First-principles data

Experimentally, AsLiMn (LiMnP type, P4/nmm) has a density of 4.02 g/cm³ (measured density). With PBEsol, we obtain for AsLiMn in P4/nmm (remark: not the ground state) a density of 5.674 g/cm3, a ⟨dNN⟩ of 2.396 Å, a unit cell dimension a of 3.427 Å, a c-axis length of 6.817 Å and an average distance from the Li site to its 12 nearest neighbors of 2.682 Å. With MACE-MPA-0 (machine-learned potential), we obtain for LiNbS3 in R-3 (remark: without LO-TO splitting) a maximum zone-center phonon frequency (no LO-TO splitting) of 369 cm^-1. Calculations on CdMg3NaP3 in Pmm2 with PBEsol yield a lowest optical-branch frequency at the BZ center (negative for an imaginary mode) of -59.96 cm^-1. Calculations on AuCs3PRb2Sb in R3m with r2SCAN yield an atomic volume of 39.9 A^3/atom. Calculations on Ag9NTe3 in Pm-3m with WC yield a K0 of 80 GPa. Calculations on Al4Co3Pt in P4/mmm with r2SCAN yield a D(E) averaged from about 0.2 eV below to about 0.2 eV above EF of 0.290 states/eV per atom. Calculations on Ag2Bi2SeS5 in Cm (at 3 GPa) with OFR2 yield a calculated bandgap of 0.00 eV. Calculations on Bi2GeS2Te2 in Imm2 (at 2 GPa) with vdW-DF-cx yield an atomic volume of 28.6 A^3/atom.